{"compound": "Zr2Br3Cl3", "space_group": "P-62m", "method": "r2SCAN+rVV10 shifted to the HSE06 gap", "lowest photon energy with direct absorption coefficient α_dir ≥ 10 μm⁻¹ [eV]": 1.32, "ideal solar cell efficiency for a 0.5 μm thick absorber with direct absorption only [%]": 26.3}
{"compound": "cubic Cs2NaCmI6", "space_group": "No. 225", "method": "r2SCAN+rVV10 shifted to the HSE06 gap", "lowest photon energy with direct absorption coefficient α_dir ≥ 10 μm⁻¹ [eV]": 5.05, "α at 589 nm (direct transitions only) [per μm]": 0.00, "ideal solar cell efficiency for a 0.5 μm thick absorber with direct absorption only [%]": 0.0}
{"compound": "Cu(SO4)2", "space_group": "C2/m", "method": "r2SCAN+rVV10 shifted to the HSE06 gap", "lowest photon energy with direct absorption coefficient α_dir ≥ 10 μm⁻¹ [eV]": 0.70, "α at 589 nm (direct transitions only) [per μm]": 26, "ideal solar cell efficiency for a 0.5 μm thick absorber with direct absorption only [%]": 23.4}
{"compound": "cubic Rb2ZnMnCl6", "space_group": "No. 225", "method": "r2SCAN+U+rVV10 shifted to the HSE06 gap", "lowest photon energy with direct absorption coefficient α_dir ≥ 10 μm⁻¹ [eV]": 5.11, "α at 589 nm (direct transitions only) [per μm]": 0.00, "ideal solar cell efficiency for a 0.5 μm thick absorber with direct absorption only [%]": 0.0}